Calculated properties

We ran HSE06 ΔSCF on r2SCAN geometries on a beryllium-for-gallium substitution adjacent to a tellurium-for-arsenic substitution in zinc blende GaAs (F4̄3m) (charge 0, atom: Be with 3 As at 2.26 Å and 1 Te at 2.51 Å, part of the defect) (remark: such values missed their lab check, which had only other elements; one k-point can split like atoms by about 0.3 eV) and found that its core-level Be 1s binding-energy shift (relative to Be on Ga's site at charge -1) is 0.46 eV.
When the reaction Si-O + HCl → Si-Cl + H-O of one molecule with one Si-O bond in BSG (Si₃₀B₈O₇₂, B:Si = 4:15) (site selected as typical, Si–O distance 1.61 Å, first shell of 4 O for the attacked Si and 2 Si for the leaving O, Si–O–Si = 144°) is calculated with PBE0-D3(BJ) on r2SCAN+rVV10 geometries (remark: not checked against measurements; the glass is a bond-switching model), the energy of the molecule beside the bond before it reacts (relative to the free gas and the empty glass) is -0.40 eV.
We ran PBEsol ΔSCF on r2SCAN+rVV10 geometries on a surface Cu atom (bonded to 8 Cu, and to 2 C of the adsorbate; 0.1 Å above the adsorbate-free surface's top heavy atom) beside intact adsorbed acetylacetone (enol) on clean (100) surface of copper (θ = 0.99 nm⁻²) (remark: its lab check passed, but had no case like this) and found that its core-level Cu 2p3/2 binding energy (from the Fermi level, calibrated to one measured line) is 932.68 eV and its core-level Cu 2p3/2 binding-energy shift (relative to the substrate's own line) is -0.13 eV.
When the third transition state in the aqueous cleavage of the Si-O bond of Si(OH)3-OC(O)CH3 (a cluster model of deposited SiO2) by HF (3 further explicit waters, etchant at 1 mol/L, associative path; at this point: Si-O breaks and H transfer) is calculated with B3LYP-D4/C-PCM, the Si-O distance (bond to the leaving group) is 1.935 Å and the magnitude of the imaginary frequency is 657 cm-1.
When a vanadium-for-silicon substitution adjacent to a hydrogen interstitial in 4H-SiC (4H polytype, charge 0, spin 1, on the quasi-cubic site of Si, about Cs symmetry, nucleus: Si with 4 C at 1.85 to 1.93 Å, 2.76 Å from the atom with the most spin) is calculated with PBEsol on HSE06 geometries (remark: the isotropic part lacks core polarization), the isotropic ²⁹Si hyperfine coupling a is -23.5 MHz and the axial ²⁹Si hyperfine coupling b (A∥ = a + 2b) is -0.82 MHz.
We ran r2SCAN+rVV10 on zb-ZnO:Na,Al with Na on 25% and Al on 25% of cation sites (no applied stress, one SQS realization with cell contents Zn₂₄Na₁₂Al₁₂O₄₈) and found that its volume per cation site is 23.88 Å³.
We ran LAK with a full core hole on r2SCAN geometries on an O atom (neighbours Ga at 1.88 Å (which has 4 O), Ga at 1.93 Å (4 O), Ga at 1.94 Å (5 O); 2.36 Å from the defect) at an O vacancy (charge 0; the missing O was bonded to 3 Ga; nearest metals Ga at 1.5 Å, Ga at 1.6 Å, Ga at 2.1 Å, Ga at 3.2 Å and Ga at 3.4 Å) in Ga₂O₃ in the amorphous phase (smeared by 1 eV, energy axis anchored to the peak position measured for ZnO) (remark: not checked against measurements; a learned potential made the glass) and found that its peak cross-section of the O K-edge absorption (1st of 3 peaks) is 0.91 Mb, its peak cross-section of the O K-edge absorption (2nd of 3 peaks) is 0.86 Mb and its peak cross-section of the O K-edge absorption (3rd of 3 peaks) is 0.76 Mb.
We ran r²SCAN on GaN (P63mc) with Bi on 2.78% of the N sites (1.2×10²¹ cm⁻³) (periodic array of neutral dopants, at the undoped r2SCAN lattice, no spin-orbit coupling) (remark: the same calculation in HSE06 missed its lab check; other states lie between the host-like edges) and found that its calculated change in the band gap on doping (between the host-like band edges) is 0.161 eV.
We ran LAK with a full core hole on r2SCAN geometries on an O atom (neighbours Ga at 1.84 Å (which has 4 O), Zn at 2.00 Å (4 O), In at 2.07 Å (6 O)) in amorphous indium gallium zinc oxide with an atomic ratio of In:Ga:Zn = 1:2:1 (defect-free, melt-quenched sample 6, broadened by 1 eV, energy scale aligned to the experimental peak of ZnO) (remark: such values missed their lab check; a learned potential made the glass) and found that its onset of the O K-edge absorption (where the cross-section reaches 0.25 Mb) is 531.79 eV, its centroid of the O K-edge absorption (over 528 to 548 eV) is 538.47 eV, its peak energy of the O K-edge absorption (1st of 3 peaks) is 533.6 eV, its peak energy of the O K-edge absorption (2nd of 3 peaks) is 540.5 eV and its peak energy of the O K-edge absorption (3rd of 3 peaks) is 546.2 eV.
When dissociation of adsorbed N₂H₄ into 2 adsorbed NH₂ on Ru(0001) at a F precoverage of 11.8 nm⁻² (lateral cell area: 1.02 nm²) is calculated with RPBE//rev-vdW-DF2 (remark: any barrier to entering the layer is left out), the energy of the transition state relative to the gas-phase reactant is -0.11 eV.
We ran ωB97X-D3(BJ) on an intermediate of the gas-phase reaction Hf(CH3)2Cp2 + SiCl(OSiH3)3 → Hf(CH3)2CpCl + Si(OSiH3)3(cyclo[CHCHCHCHCH]) (singlet, whose only reacting bonds are the old Hf-C and the new Si-C; second reactant: a molecular model of a chloride; surface modeled: silica) and found that its Si-C distance (bond that the reaction forms) is 1.92 Å and its Si-C Mayer bond order (bond that the reaction forms) is 0.78.
When a nitrogen-for-oxygen substitution adjacent to a lithium interstitial in monoclinic HfO₂ (P2₁/c) (charge +1, spin 1/2, on the O site with 3 Hf at a mean 2.08 Å, about C1 symmetry, nucleus: Li with 4 O at 1.81 to 2.27 Å, 1 N at 2.11 Å and 3 Hf at 2.46 to 2.75 Å, part of the defect, 2.11 Å from the atom with the most spin) is calculated with PBEsol on HSE06 geometries (remark: this charge is never the stable one), the isotropic ⁷Li hyperfine coupling a is -1.34 MHz, the axial ⁷Li hyperfine coupling b (A∥ = a + 2b) is 2.04 MHz, the quadrupole coupling eQVzz/h of ⁷Li is 0.22 MHz and the net spin on the atom (in its Voronoi cell) is 0.002 electrons.